FrNa2SbS4 (I-42m) was studied in GGA-PBEsol, where its calculated smallest direct gap equals 2.293 eV.
Within PET-MAD-S 1.6 (machine-learned potential), F9 Ga1 Sc2 (P-3m1, no. 164) is found to have a bulk modulus of 102 GPa.
Within DFT-LDA, a (100)-oriented surface of Au1 In1 Pd4 (C2/m, no. 12) (16.8 Å film) is found to have a calculated band gap of 0.0 eV.
The (100) surface of BaZn2AsSb (P4/nmm) (4.8 Å film) was studied in r²SCAN+SOC (remark: doubtful: it includes the strain energy of another functional's geometry), where its surface energy equals 0.5 J/m².